Calculated properties

[PBE0] monoclinic hafnium oxide in P2₁/c, no. 14, Y–N complex (Y_Hf–N_O): binding energy (positive if they attract) (N_O(+4) + Y_Hf(-1) → N_O–Y_Hf(+3)) = 1.23 eV, binding energy (positive if they attract) (N_O(-1) + Y_Hf(-1) → N_O–Y_Hf(-2)) = -0.42 eV
[DFT (r2SCAN)] HfZrO4 in Pc, Mg on Hf's site next to Sr on Hf's site, an ordered alloy (remark: the host may rearrange around Mg_Hf–Sr_Hf(+1); the host may rearrange around Mg_Hf(+1); a lower state of Mg_Hf(+1) may be missing): binding energy (positive if they attract) (Mg_Hf(+1) + Sr_Hf(0) → Mg_Hf–Sr_Hf(+1)) = 1.38 eV